Computed values

crystal & symmetry & case & functional & remark & result \\
\hline
zinc-blende CdTe & F$\bar{4}$3m, cubic & In atom occupying a Cd lattice site & HSE & this method missed its lab check & most positive stable charge 1 e; lowest value of q among the stable charge states 0.00 e \\
clean Cu(111) surface & - & O atom (bonded to C and Ti, and to Cu of the surface; one of 2 alike) of intact adsorbed Ti(OMe)4, θ = 1.14 nm⁻² & r2SCAN on r2SCAN+rVV10 geometries & - & net Bader charge of the oxygen atom in the ground state -1.18 e; Bader charge of O with the core hole (hole charge included) -0.74 e; increase in the adsorbate's Bader electron population with the core hole (an overestimate of the charge transfer) 0.54 \\
amorphous 2:1:2 indium-gallium-zinc oxide & - & O atom (bonded to 1 In, 1 Ga and 2 Zn; 2.54 Å from the defect) at an O vacancy holding one H (charge -1; as H on metal; the missing O was bonded to 1 In, 1 Ga and 1 Zn; nearest metals Ga at 1.5 Å, Zn at 1.9 Å, In at 2.0 Å, Zn at 3.4 Å and Zn at 3.7 Å) & r²SCAN & not checked against measurements; a learned potential made the glass; it may ionize in a larger cell; metals trap two of the electrons, and in HSE06 such forms are almost never as stable as charge +1; without the cell's charged background, about 0.2 eV higher per unit of positive charge; with the core hole its sign may differ & O 1s XPS binding energy shift (initial-state approximation) referenced to the mean of all O sites in the defect-free film 0.68 eV; initial-state contribution to the O 1s binding energy shift, referenced to the same atom with no defect present -0.17 eV \\
NiSi$_2$ & - & type-B ledge (close-packed, with a triangular microfacet as its riser) on the (111)-oriented surface, structure fluorite, unreconstructed, step height 1 layer & LDA on rescaled PBEsol geometries & the same calculation in r2SCAN+rVV10 missed its lab check; not converged with the slab's thickness or the k-mesh & formation energy per unit step length extrapolated to the non-interacting step limit from terrace widths between 4.4 and 14.3 Å 105.1 meV/Å \\